Calculated properties

Calculations on La2PbS4 (I-42d, No. 122) with DFT (PBE) yield a computed band gap of 2.17 eV.
With LAK, we obtain for CoPdCu (P-3m1) (+1.5% biaxial strain in the (0001) plane, other dimensions held) a net moment of 0.72 μB/atom.
With DFT (PBEsol), we obtain for Ga5Al2SbAs6 (R3m, No. 160) (at 4 GPa) a volume of 22.4 Å³/atom.
With PBE+D3(BJ), we obtain for TaWS2Se2 (P3m1, No. 156) ((0001) biaxial strain, ε∥ = +1.5%, ε⊥ = 0) a mean distance to the nearest neighbour of 2.502 Å, a shortest distance from S to its first shell of neighbours of 2.438 Å and a longest distance from S to its first shell of neighbours of 2.459 Å.
Calculations on anatase TiO2 (under uniaxial strain of +2% in the [110] direction, other dimensions fixed) with DFT (PBE) yield a lowest optical phonon at the zone centre (negative if imaginary) of 75.52 cm⁻¹.
With revPBE, we obtain for TaTi2NiSi4 (Pm, No. 6) (remark: doubtful: the average over energy may be far from the value at the Fermi level itself, and can even change the other way) a density of states within about 0.2 eV of the Fermi level of 0.508 states/eV per atom.
With MACE-MPA-0 (machine-learned potential), we obtain for HfTiO4 (Pmn21, No. 31) a volume of 19.2 Å³/atom.
Calculations on LiCdNiF6 (P-31c, No. 163) with PBE+U yield an energy of formation of -2.42 eV/atom.